DFT results

platinum titanium oxide PtTiO4 (I41md, no. 109); DFT (r2SCAN); calculated density 7.94 g/cc; energy above the convex hull of competing phases 18 meV atom⁻¹; E_coh 5.58 eV per atom
sodium platinum phosphide Na2Pt3P (R-3m, no. 166); DFT (r2SCAN); calculated density 11.23 g/cc; energy above the convex hull of competing phases 10 meV atom⁻¹; E_coh 4.34 eV per atom; DOS at E_F 0.28 per eV per atom
Sc2Mg3Ga2B8 (P-6m2); DFT (r2SCAN); calculated density 3.68 g/cc; E_coh 4.88 eV per atom; DOS at E_F 0.281 per eV per atom
Tl2AlTa2VO10 (Pna21, no. 33); DFT (r2SCAN); calculated density 6.66 g/cc; energy above the convex hull of competing phases 44 meV atom⁻¹; E_coh 6.15 eV per atom
Zn2InNS2 (Cmc21); r2SCAN+rVV10; calculated density 4.99 g/cc; energy above the convex hull of competing phases 34 meV atom⁻¹; E_coh 3.49 eV per atom
Al2PON3 (P21/m, no. 11); DFT (r2SCAN); calculated density 3.10 g/cc; energy above the convex hull of competing phases -18 meV atom⁻¹; E_coh 5.56 eV per atom
copper gallium fluoride CuGa2F7 (C2/c, no. 15); r2SCAN+D4; calculated density 4.54 g/cc; energy above the convex hull of competing phases 78 meV atom⁻¹
VO(BO3) (R3m); r2SCAN+U; calculated density 2.15 g/cc; energy above the convex hull of competing phases 72 meV atom⁻¹
Ni5SiO8 (C2/m, no. 12); r2SCAN+U; calculated density 5.52 g/cc; energy above the convex hull of competing phases 79 meV atom⁻¹
copper magnesium aluminum selenide CuMg2AlSe4 (I-42m, no. 121); DFT (r2SCAN); calculated density 3.95 g/cc; energy above the convex hull of competing phases 18 meV atom⁻¹; E_coh 3.72 eV per atom
β-moly disilicide (P6222, no. 180); DFT (r2SCAN); calculated density 6.33 g/cc; energy above the convex hull of competing phases 30 meV atom⁻¹; E_coh 5.43 eV per atom; vs observed: density 6.29 g/cm³ (C40, hexagonal, X-ray)
Ca-Pt-Ga compound Ca4PtGa12 (Im-3m, no. 229); DFT (r2SCAN); calculated density 6.08 g/cc; energy above the convex hull of competing phases 99 meV atom⁻¹; E_coh 3.30 eV per atom; DOS at E_F 0.39 per eV per atom
BeSiO3 (Cc, no. 9); DFT (r2SCAN); calculated density 2.68 g/cc; energy above the convex hull of competing phases 92 meV atom⁻¹; E_coh 6.32 eV per atom
potassium cadmium scandium telluride KCd4ScTe6 (P-3m1, no. 164); DFT (r2SCAN); calculated density 5.20 g/cc; energy above the convex hull of competing phases 28 meV atom⁻¹; E_coh 2.74 eV per atom
thorium phosphide Th4P3 (Pm-3m, no. 221); DFT (r2SCAN); calculated density 8.71 g/cc; E_coh 6.17 eV per atom; DOS at E_F 1.059 per eV per atom
MgGa4Al7Nb3O24 (Cm, no. 8); DFT (r2SCAN); calculated density 4.54 g/cc; energy above the convex hull of competing phases 33 meV atom⁻¹; E_coh 6.08 eV per atom
lanthanum iridium boride La2IrB2 (Immm, no. 71); DFT-PBEsol; calculated density 7.04 g/cc; energy above the convex hull of competing phases 433 meV atom⁻¹; DOS at E_F 0.76 per eV per atom
barium aluminum silicide Ba3Al2Si3 (Cmcm, no. 63); vdW-DF3-opt2; calculated density 4.06 g/cc; energy above the convex hull of competing phases 14 meV atom⁻¹; DOS at E_F 0.62 per eV per atom
tantalum nickel telluride TaNi2Te2 (Pnma, no. 62); DFT (r2SCAN); calculated density 8.84 g/cc; energy above the convex hull of competing phases 12 meV atom⁻¹; E_coh 4.75 eV per atom; DOS at E_F 0.48 per eV per atom
Ta10Sb5As2I (Pm, no. 6); r2SCAN+rVV10; calculated density 12.29 g/cc; energy above the convex hull of competing phases 121 meV atom⁻¹; E_coh 6.05 eV per atom; DOS at E_F 0.36 per eV per atom
terbium palladium arsenide Tb3Pd4As4 (Immm, no. 71); DFT (r2SCAN); calculated density 9.66 g/cc; energy above the convex hull of competing phases 26 meV atom⁻¹; DOS at E_F 0.27 per eV per atom
Y-Mg compound YMg2 (Fd-3m, no. 227); DFT (r2SCAN); calculated density 2.92 g/cc; energy above the convex hull of competing phases -7 meV atom⁻¹; E_coh 2.62 eV per atom; DOS at E_F 0.96 per eV per atom
Zr2CO (R-3m); DFT (r2SCAN); calculated density 6.90 g/cc; energy above the convex hull of competing phases 27 meV atom⁻¹; E_coh 7.42 eV per atom; DOS at E_F 0.26 per eV per atom
scandium nickel silicide Sc3Ni3Si (Cmcm, no. 63); DFT (r2SCAN); calculated density 5.10 g/cc; energy above the convex hull of competing phases 51 meV atom⁻¹; E_coh 5.00 eV per atom; DOS at E_F 0.57 per eV per atom
ordered W0.5Mo0.5S2 (P-6m2, no. 187); r2SCAN+rVV10; calculated density 6.24 g/cc; energy above the convex hull of competing phases 0 meV atom⁻¹; E_coh 5.40 eV per atom
niobium chromium carbide Nb2Cr2C3 (C2/m, no. 12); DFT (r2SCAN); calculated density 6.95 g/cc; energy above the convex hull of competing phases -6 meV atom⁻¹; E_coh 6.47 eV per atom; DOS at E_F 0.30 per eV per atom
Ga3AlO6 (Pna21); DFT (r2SCAN); calculated density 5.59 g/cc; energy above the convex hull of competing phases 16 meV atom⁻¹; E_coh 5.26 eV per atom
BaZrTeO6 (P312, no. 149); DFT (r2SCAN); calculated density 5.14 g/cc; energy above the convex hull of competing phases 14 meV atom⁻¹; E_coh 5.54 eV per atom
Pd-Cu-Be compound Pd2Cu5Be5 (P4/nmm, no. 129); DFT (r2SCAN); calculated density 7.60 g/cc; energy above the convex hull of competing phases 21 meV atom⁻¹; E_coh 4.12 eV per atom; DOS at E_F 0.30 per eV per atom
ordered Na0.25Li2.75P (Pm-3m, no. 221); r2SCAN+rVV10; calculated density 1.72 g/cc; energy above the convex hull of competing phases 37 meV atom⁻¹; E_coh 2.80 eV per atom
BiNiO3 (P21/c); DFT (r2SCAN); calculated density 8.55 g/cc; energy above the convex hull of competing phases 94 meV atom⁻¹; E_coh 4.18 eV per atom
full-Heusler ScPt2Sn; DFT (r2SCAN); calculated density 12.97 g/cc; energy above the convex hull of competing phases 97 meV atom⁻¹; E_coh 5.57 eV per atom; DOS at E_F 0.47 per eV per atom